Computed values

formula	symmetry	case	theory	remark	result
ordered Mg0.75Cd0.25Te	P-43m	substitutional Si on the Cd site, alloy with ordered site occupancies	r2SCAN+rVV10 with HSE06 band edges	-	ZPL (h⁺ capture at q = 0) 1.48 eV; dFC (hole capture, initial charge state 0) 0.37 eV; mean energy of the phonons coupled to hole capture by a centre of charge 0 20 meV; lower-bound Huang-Rhys factor for capture of a hole by the defect with charge 0 18.2; classical nonradiative hole-trapping barrier (defect charge 0 before capture) 0.85 eV; spectral width of the emission at T = 300 K (h⁺ capture, initial q = 0) 0.33 eV
4H-carborundum	-	substitutional N on the C site adjacent to substitutional Ti on the Si site, 4H polytype, charge 0, spin 1/2, on the hexagonal site of C and the quasi-cubic site of Si, about Cs symmetry, nucleus: C with 3 Si at 1.85 Å and 1 Ti at 2.13 Å, 2.13 Å from the atom with the most spin	DD-PBE0 on HSE06 geometries	-	A_iso(¹³C) -14.7 MHz; ¹³C anisotropic hyperfine parameter b (A∥ = a + 2b) -0.87 MHz; spin density integrated over the atom's Voronoi cell 0.015 electrons
saddle point for the gas-phase SiCl(CH3)3 + HBr → SiBrCl(CH3)2 + CH4 protonolysis reaction	-	singlet pathway	ωB97X-D3(BJ)	-	length of the developing hydrogen–carbon bond 1.23 Å; Mayer bond order (MBO) of the H–C bond being formed 0.52
BiSbTe3	P2/m	interstitial Ni, an ordered alloy, with the pure elements as reservoirs	HSE06	an unsure finite-size correction; a lower state may be missing; a hybrid suits this metal reservoir poorly; not checked against measurements	defect formation energy at mid-gap 0.41 eV; equilibrium charge state for a mid-gap Fermi level 1 e; E_f(q = +2, EF = E_VBM) -0.17 eV; E_f(q = +1, EF = E_VBM) 0.10 eV; E_f(q = 0, EF = E_VBM) 0.57 eV
adsorbed O atom on RuAl(110) with mixed Al–Ru termination	-	1.3 O/nm², most stable site	rev-vdW-DF2	-	frozen-host frequency of the lowest-lying of the three vibrational modes of the oxygen atom 352 1/cm; wavenumber ν̃ of the second highest of three localised oxygen vibrations in a static lattice 418 1/cm; O vibrational frequency (highest of three modes, frozen lattice) 497 1/cm
C-type scandium(III) oxide	-	substitutional Sr on the Sc site, substitutional site 8a, coordination number 6 with O ligands, mean bond length at the site 2.12 Å	r2SCAN	-	Bader charge on Sr for defect charge state q = +1 1.57 e; Bader charge on Sr for defect charge state q = -1 1.55 e
O interstitial near where Al2O3 meets the (0001) face of GaN	-	0.1 Å into the amorphous Al2O3 from interface 2, the N face, (000-1), of GaN against Al2O3, bonded to 3 Al at charge 0, bonded to 3 Al at charge -2, Fermi level at the VBM of GaN, against O2 molecules	HSE06	one site in one model; includes a wider rearrangement of the stack; the defect moves or rebonds away from this site; not converged with the cell's size; its depth differs with its charge; not checked against measurements	defect formation energy in charge state -1 2.56 eV; defect formation energy in charge state -2 3.66 eV
protonolysis of SiCl(CH3)2(N(CH3)2) by HCl in the gas phase, yielding SiCl2(CH3)(N(CH3)2) and CH4	-	-	transition-state theory with Eckart tunneling on ωB97M-V//ωB97X-D3(BJ)	this method missed its lab check on rates	log10 of the fraction of collisions leading to reaction at 100 °C (high-pressure limit) -26.0; log10 of the fraction of collisions leading to reaction at 200 °C (high-pressure limit) -21.4; log10 of the fraction of collisions leading to reaction at 300 °C (high-pressure limit) -18.4; log10 of the fraction of collisions leading to reaction at 400 °C (high-pressure limit) -16.3
m-hafnium dioxide	-	substitutional La on the Hf site adjacent to substitutional Si on the Hf site, charge 0, spin 1/2, about C1 symmetry, nucleus: O with 1 Si at 1.74 Å, 1 Hf at 2.26 Å and 1 La at 2.60 Å, 2.1 Å from the atom with the most spin	HSE06	a lower, rearranged state exists	isotropic ¹⁷O HFCC -78.3 MHz; ¹⁷O dipolar hyperfine coupling T (A∥ = a_iso + 2T) -68.9 MHz; nuclear quadrupole coupling constant of ¹⁷O 7.26 MHz; η 0.44; spin density integrated over the atom's Voronoi cell 0.416 electrons; s contribution to the site's PAW-sphere spin magnetisation 0.012 electrons
CuAu-I ordered In0.5Ga0.5As	P-4m2	substitutional Os on the Ga site, ordered model with indium and gallium on alternate (001) planes (actual alloy mostly disordered), defect charge +1	r2SCAN	-	mean QTAIM charge q(As) of 4 atoms 2.4 Å from the centre of the defect -0.46 e; q_Bader(Ga) for one atom 4.1 Å from the defect center 0.66 e; mean QTAIM charge q(Ga) of 3 atoms 4.2 Å from the centre of the defect 0.66 e; mean QTAIM charge q(In) of 8 atoms 4.2 Å from the centre of the defect 0.69 e
magnesium aluminum oxide spinel	-	interstitial Ta	HSE06	a lower state may be missing; a charge may not be stable; this method missed its lab check	lowest value of q among the stable charge states -2 e
elemental silicon (Si)	-	In substitutional adjacent to interstitial Co, charge 0, spin 1, about C3v symmetry, nucleus: Si with 4 Si at 2.35 to 2.36 Å, 4.52 Å from the atom with the most spin, mean of 3 alike	r2SCAN on HSE06 geometries	-	spin density integrated over the atom's Voronoi cell 0.007 electrons
amorphous gallium zinc oxide with an atomic Ga:Zn ratio of 1:2	-	O atom (neighbours Ga at 1.85 Å (which has 4 O), Zn at 2.02 Å (4 O), Zn at 2.07 Å (4 O), Zn at 2.15 Å (5 O)), sample 3, generated by quenching, no defect introduced	HSE06 ΔSCF on r2SCAN geometries	not checked against measurements; a learned potential made the glass	core-electron binding energy shift ΔCEBE of O 1s from the O mean in the defect-free film 0.11 eV
zb-AlN supercell whose cation sublattice is 2.08% silicon and whose anion sublattice is 2.08% carbon	-	zero stress, one Al47SiCN47 special quasirandom structure (SQS)	r2SCAN+rVV10	-	average QTAIM atomic charge of Al 2.49 e; average QTAIM atomic charge of Si 3.07 e; average QTAIM atomic charge of N -2.49 e; average QTAIM atomic charge of C -3.03 e
nitrogen substituting for oxygen near the interface of amorphous Al2O3 on amorphous InGa3Zn2O8	-	distance to interface 1 = 1.2 Å, in a-Al2O3, nearest neighbors 2 × Al, 1 × Ga	TASK	one site in one model; includes a wider rearrangement of the stack; not converged with the cell's size; the same calculation in HSE06 missed its lab check	effective Hubbard correlation energy U of the defect at charge +2 0.00 eV
amorphous In-Zn oxide (In:Zn = 1:2)	-	Zn atom (bonded to 4 O; 3.51 Å from the defect) at interstitial H (charge +1; as a hydroxyl; nearest metals Zn at 2.3 Å, Zn at 2.5 Å, Zn at 2.5 Å, In at 2.6 Å and Zn at 2.7 Å)	r2SCAN	such values missed their lab check; a learned potential made the glass	⁶⁷Zn C_Q 17.4 MHz; quadrupole asymmetry parameter η 0.68
gas-phase dissociative electron attachment e⁻ + MgCp(NEt2) → Mg(NEt2)⁻ + Cp	-	-	r2SCAN-D4//ωB97X-D3(BJ)	not checked against measurements	thermochemical onset at 0 K 2.54 eV
Ta	Im-3m	He migration by the interstitial mechanism, path: the lowest for long-range travel	PBEsol	this method missed its lab check	migration barrier at a hydrostatic volumetric strain of -1.5% 0.103 eV; migration barrier at a hydrostatic volumetric strain of +1.5% 0.088 eV; Em at -2% biaxial (110) in-plane strain, most favourable orientation 0.086 eV; Em at +2% biaxial (110) in-plane strain, most favourable orientation 0.098 eV; migration energy at -1% strain under uniaxial stress along [100], most favorable orientation 0.103 eV; migration energy at +1% strain under uniaxial stress along [100], most favorable orientation 0.107 eV
AlF–Cl bond-breaking step AlClF* → AlF* + Cl* on Al-terminated D023-ZrAl3(110)	-	-	RPBE//rev-vdW-DF2	-	activation barrier relative to the adsorbed reactant 0.37 eV
tantalum mononitride (TaN)	P-6m2	freestanding 0.72 nm (0001) film, 5 atomic layers, Ta-terminated on both sides, ordered F adlayer of 6.7 atoms/nm² on the top surface	RPBE on rescaled r2SCAN geometries	functionals differ widely on its moments	maximum atomic magnetic moment 0.00 μ_B
Mo Σ5 (001) twist GB (bcc) with Cr	-	solute swapped for a Mo atom 3.4 Å from the plane of the boundary, one per 0.99 nm² of boundary area	r2SCAN	this method missed its lab check	segregation energy relative to a substitutional site in bulk Mo (negative = favorable segregation) -0.16 eV
GaN	P63mc	Ca on Ga's site at the threading edge (a-type) dislocation, Burgers vector 1/3⟨11-20⟩, line along [0001], glide plane (1-100), core structure: 8 ring, one defect per 10.4 Å of line	r2SCAN	-	shortest interatomic distance to Ca at the core in charge state -1 2.33 Å; Löwdin Q(Ca), core site, charge state -1 1.80 e; separation between the most favourable binding site and the centre of the dislocation core in charge state -1 2.4 Å; excess Voronoi volume of its most stable site in the clean dislocation core, for charge state -1 10.4 %
zinc-blende InP	F-43m	Cd on In's site next to interstitial H, charge 0, C3v symmetry	RPBE at r2SCAN's lattice	-	bond length r(H–P) at the defect centre (64-site cell, one-point Brillouin-zone sampling) 1.420 Å
initially bare NbN(100), after adsorbing 15.5 H per nm²	-	0.78 nm² cell	r2SCAN+rVV10	a rebuilt layer, which a real surface needn't reach	mean net Bader charge before modification, lifted surface N atoms bonded to 3 added H atoms -1.72 e; mean Bader charge after the modification, lifted surface N bonded to 3 H of the added atoms -1.18 e; ⟨d(N–Nb)⟩ before modification (unbroken back bonds, lifted surface N bound to 3 added H) 2.234 Å; average length of the intact N–Nb back bonds after surface modification (lifted surface N bonded to 3 added H) 2.306 Å